First-principles data

Mn3S2Sn2 (space group R-3m), neutral vacancy on the tin sublattice (V_Sn) (6-fold site), 28-atom cell; PBEsol; theoretical gap between filled and empty levels 0.000 eV